Calculated properties

Task: estimate the harmonic transition-state theory on RPBE//rev-vdW-DF2 result for CH3CH(CH2)CH3 group transfer from adsorbed Al(CH3CH(CH2)CH3)Br2 to the Al-terminated Al3Ti(110) surface leaving adsorbed AlBr2.
Answer: log₁₀ of the forward rate constant k_f (s⁻¹) at 200 °C 7.3, log₁₀ of the forward rate constant k_f (s⁻¹) at 300 °C 8.1, log₁₀ of the forward rate constant k_f (s⁻¹) at 400 °C 8.7, log10 of the reverse rate coefficient in s⁻¹ per surface site at 300 °C, for unit coverages of the reacting species 8.4 and log10 of the fraction of gas-phase collisions with the surface that lead to reaction at 300 °C -3.4